First-principles data

Calculations on a Si atom (bonded to 3 C and N) of intact adsorbed SiMe3(NMe2) on clean CoSi₂(111) with the surface stacking sequence Si/Co/Si (adsorbate coverage of 0.91 per nm²) with PBEsol ΔSCF on r2SCAN+rVV10 geometries (remark: its lab check passed, but had no case like this; the hole is probably overscreened in this small cell) yield a Si 2p3/2 core-level binding energy relative to E_F (calibrated against one experimental peak) of 101.20 eV and a XPS chemical shift of Si 2p3/2 from the substrate component of 1.62 eV.
Calculations on the 180° domain wall on the (11-20) plane in wurtzite Al₀.₈₃₃Lu₀.₁₆₇N (armchair 180° wall, one random site decoration, 240 sites) with r2SCAN+rVV10 (remark: not checked against measurements; the path didn't fully converge) yield an average barrier to domain-wall displacement by one step with the wall constrained to stay planar of 253 mJ/m².
Calculations on thermal ALD of RuSi on Ru/Si-terminated CsCl-type RuSi(110) from Ru(chd)(CO)3, then SiH3N(CH3)2 (doses: 10 Pa for 2 s then 100 Pa for 10 s, with 5 s purges, chd: 1,3-cyclohexadiene) with a mean-field microkinetic model on r2SCAN+rVV10//rev-vdW-DF2 (worse than guessing on published processes) (remark: this model missed its lab check; growth from the precursor alone may be false; the model has no sink for the precursor's carbon, so any that stays limits growth; no growth of RuSi, with solid C favoured; that may be false, as this functional puts deposition too far uphill; not yet steady) yield a net growth per cycle of ruthenium at a deposition temperature of 100 °C of 0.0092 atoms/nm² and a net growth per cycle of silicon at a deposition temperature of 100 °C of 0.014 atoms/nm².
With HSE06, we obtain for Hf₀.₅Zr₀.₅O₂:B (Pca2₁, 6.25% cation-site substitution, 1.56% of O sites vacant for charge balance) (unstressed, one Hf₁₅Zr₁₅B₂O₆₃ special quasi-random structure, single-domain, long axis labelled 1, positive 3 along the polarization relative to the fluorite parent phase) (remark: not checked against measurements) a stiffness tensor element c11 of 309 GPa, a stiffness tensor element c22 of 365 GPa, a stiffness tensor element c33 of 380 GPa, a stiffness tensor element c23 of 118 GPa, a stiffness tensor element c13 of 95 GPa and a stiffness tensor element c12 of 110 GPa.
Calculations on Cl at an interstitial site in low-density amorphous InGaZnO₄, ρ = 5.24 g cm⁻³ (site where it relaxes to chloride at q = -1, with Cl–Zn bonds of 2.31 and 2.36 Å, Fermi level at the CBM, referenced to ½Cl₂) with HSE06 (relaxed in HSE06) (remark: a learned potential made the glass; not checked against measurements; one site in one model) yield a charged-state formation energy (q = -1) of -1.64 eV.
With PBEsol, we obtain for Heusler Rh2CuSn (Fm-3m) an a-axis lattice constant of 6.1275 Å. In experiments on it, a = 6.146 Å (L21 Heusler, powder, 298 K).
Calculations on the reaction MoOF4 → MoOF3* + F* at a full inhibitor layer of (dimethylamino)trimethylsilane (bound by SiMe3(NMe2) + H* → SiC3H9* + C2H7N; 2.8 per nm²), less one molecule per cell, on amorphous SiO2 with 4.1 OH per nm² (1.45 nm² cell, gas at 10 Pa) with transition-state theory on optB88-vdW//r2SCAN+rVV10 (remark: not checked against measurements; an unconfirmed saddle; one patch of a glass that a learned potential made; the product can fall back, so it assumes a further step that takes 1 s; the slab has a lower form; with estimated vibrations) yield a log10 of the net rate per site in s⁻¹ at 250 °C, ignoring competing reactions of -6.4, a log10 of the net rate per site in s⁻¹ at 400 °C, ignoring competing reactions of -8.1 and a log10 of the net rate per site in s⁻¹ at 550 °C, ignoring competing reactions of -9.1.
Calculations on the gas-phase metathesis of Al(CH₃)₂Cl with SiH₃N(CH₃)₂ to form Al(N(CH₃)₂)(CH₃)Cl and SiH₃CH₃ with CCSD(T)//ωB97X-D3(BJ) (remark: not checked against measurements) yield an enthalpy of activation at 298 K (singlet pathway, from separated reactants) of 5.4 kJ mol⁻¹.
With rev-vdW-DF2, we obtain for CH₃Br adsorbed on the Si-terminated NbSi₂(10-12) surface a ZPE change on adsorption of 0.02 eV, a q_Bader(ads) of 0.00 e, a work-function difference between the surface with and without the adsorbate, one adsorbate per 1.53 nm² of -0.52 eV and a maximum harmonic vibrational wavenumber of the adsorbate of 3102 cm⁻¹.
With rev-vdW-DF2//r2SCAN+rVV10, we obtain for tetrakis(ethylmethylamido)hafnium adsorbed on a full inhibitor layer of (dimethylamino)trimethylsilane (bound by SiMe3(NMe2) → SiC5H14N* + ½ H2; 1.9 per nm²) on Ru(0001) (clean surface) (1.57 nm² supercell) (remark: not checked against measurements) an adsorption energy of the intact molecule, negative when bound of -0.61 eV.
Calculations on an O atom (bonded to 1 In, 1 Ga and 2 Zn at 1.88 to 2.28 Å) in In-Ga-Zn oxide (amorphous, 1:3:2 metal atomic ratio) (melt-quench model no. 5, without defects) with HSE06 on r2SCAN geometries (remark: such values missed their lab check; a learned potential made the glass) yield a ¹⁷O quadrupolar coupling constant C_Q of -1.75 MHz.
Calculations on a cell of 16 MgO formula units in the NaCl structure with 1 Be substituting for Mg ((111) film clamped to the lattice of VN, space group Cm, pseudocubic axes a ≤ b ≤ c) with r2SCAN+rVV10 (remark: not checked against measurements) yield a cell parameter a of 4.132 Å, a b of 4.132 Å, a c of 4.144 Å, a volume per f.u. of 17.67 Å^3 and a maximum lattice angle deviation from 90° of 1.2 deg.
Calculations on the aqueous-phase ligand exchange equilibrium [Fe(H₂O)₆]³⁺ + CH₄N₂O ⇄ [Fe(CH₄N₂O)(H₂O)₅]³⁺ + H₂O (ligand, in any protonation state: urea) with ωB97M-V/SMD//B3LYP-D4 with no outer waters (remark: this method missed its lab check; the method's mean absolute error on like measurements is 8.1 log units) yield a binding constant expressed as log10 K at 25 °C of 4.4 and a standard Gibbs free energy of reaction at 25 °C of -25.0 kJ mol⁻¹.
With detailed balance with unit sticking on optB88-vdW//rev-vdW-DF2, we obtain for CO adsorbed on Ni/Si-terminated NiSi(111) (remark: the same calculation in rev-vdW-DF2 missed its lab check on binding energies) a log10(k_des/s⁻¹) at 200 °C of 6.2, a log10(k_des/s⁻¹) at 300 °C of 7.8 and a log10(k_des/s⁻¹) at 400 °C of 9.0.
Calculations on the gas-phase ligand exchange BCl3 + SiH3N(CH3)2 → BCl2N(CH3)2 + SiH3Cl with transition-state theory with Eckart tunneling on r2SCAN-D4//ωB97X-D3(BJ) (remark: not checked against measurements; overstated, as the saddle lies below the reactants) yield a log10 k at 100 °C (high-pressure limit, k in cm³ molecule⁻¹ s⁻¹) of -13.1, a log10 k at 200 °C (high-pressure limit, k in cm³ molecule⁻¹ s⁻¹) of -13.6, a log10 k at 300 °C (high-pressure limit, k in cm³ molecule⁻¹ s⁻¹) of -13.9 and a log10 k at 400 °C (high-pressure limit, k in cm³ molecule⁻¹ s⁻¹) of -14.1.
With B2GP-PLYP-D3(BJ)//ωB97X-D3(BJ), we obtain for the gas-phase dissociation SiMe3(StBu) → SiMe2(StBu) + CH3 (remark: not checked against measurements) a BDE at 0 K of 3.72 eV.